Simulation summary

Formula & Symmetry & System & Functional & Remark & E_form [eV atom⁻¹] & lab value \\
\hline
SnNa2Cl6 & P4/mnc & - & DFT (LDA) & doubtful: it includes the strain energy of another functional's geometry & -1.63 & - \\
Pb2ZrGeO6 & I4mm & Amm2 order with 100% unlike pairs & LAK & doubtful: it includes the strain energy of another functional's geometry & -2.26 & - \\
CoGe2NiSi4 & Pm & - & MACE-MPA-0 (machine-learned potential) & - & -0.10 & - \\
MgCdTe2 & R3m & - & DFT-PBEsol & - & -0.60 & - \\
Zn2SiGeN4 & Pc & - & DFT (LDA) & doubtful: it includes the strain energy of another functional's geometry & -0.95 & - \\
Al4CoPt3 & R3 & - & PET-OMat-S (machine-learned potential) & - & -0.89 & - \\
Al3GaAs3P & R3m & - & PET-MAD-S 1.6+D3(BJ) (machine-learned potential) & - & -0.58 & - \\
SiO2 & P6222 & - & RPBE & doubtful: it includes the strain energy of another functional's geometry & -2.65 & SiO2 (phase not stated): formation enthalpy -910.9 kJ/mol (298.15 K, solid) \\